{"formula": "β-Si3N4(0001) surface bearing 6.0 OH and 6.0 NH per nm², with 1.3 HF per nm² adsorbed", "case": "surface area of 1.50 nm² per cell", "xc": "r²SCAN+rVV10", "remark": "a rebuilt layer, which a real surface needn't reach; the starting surface has a lower form", "number of back bonds broken in the simulation cell": 11}
{"formula": "F-covered Ir(100) at a coverage of 10.2 F atoms/nm², starting from the clean surface", "case": "surface area of 1.18 nm² per cell", "xc": "r²SCAN+rVV10", "number of back bonds broken in the simulation cell": 0}
{"formula": "H-covered Ag(111) at a coverage of 3.5 H atoms/nm², starting from the clean surface", "case": "surface area of 0.86 nm² per cell", "xc": "r²SCAN+rVV10", "number of back bonds broken in the simulation cell": 0}
{"formula": "(11-20) face of 4H-SiC, initially bare, after uptake of 3.7 Cl per square nanometre", "case": "surface area of 1.07 nm² per cell", "xc": "r²SCAN+rVV10", "number of back bonds broken in the simulation cell": 0}
{"formula": "a rearranged form of fluorinated α-Al2O3(1-102), with terminal F and bridging F, after replacing 1.6 O per nm² by 2 F each", "case": "1.22 nm² cell", "xc": "r²SCAN+rVV10", "remark": "a rebuilt layer, which a real surface needn't reach", "number of back bonds broken in the simulation cell": 15}
{"formula": "F-covered Ru(10-10) at a coverage of 8.7 F atoms/nm², starting from the clean surface", "case": "surface area of 0.92 nm² per cell", "xc": "r²SCAN+rVV10", "remark": "its electronic state is in doubt; r2SCAN+rVV10's magnetism here may be an artefact", "number of back bonds broken in the simulation cell": 0}
{"formula": "originally unterminated anatase TiO2(001) in which 7.0 oxygen atoms per nm² have each been exchanged for 2 chlorine", "case": "surface area of 1.28 nm² per cell", "xc": "r²SCAN+rVV10", "remark": "a rebuilt layer, which a real surface needn't reach; the starting surface has a lower form", "number of back bonds broken in the simulation cell": 3}